Simulation summary

We ran r2SCAN on an O atom (bonded to 1 In and 2 Ga; 3.28 Å from the defect) at interstitial H (charge -1; as H on metal; nearest metals In at 1.8 Å, Ga at 1.9 Å, In at 2.5 Å, Zn at 2.6 Å and In at 3.2 Å) in amorphous 2:3:1 indium-gallium-zinc oxide (remark: such values missed their lab check; a learned potential made the glass; usually not the lowest form at this charge) and found that its quadrupole coupling C_Q of ¹⁷O is 4.86 MHz and its field-gradient asymmetry η is 0.25.